First-principles data

Within r²SCAN+rVV10, perovskite NaTaO3 ((001) film at +2% biaxial strain, space group P1, pseudocubic axes a ≤ b) (remark: not checked against measurements) is found to have a mean polar displacement of Ta along a of 0.068 Å, a mean polar displacement of Ta along b of 0.015 Å and a mean polar displacement of Ta along c of 0.005 Å.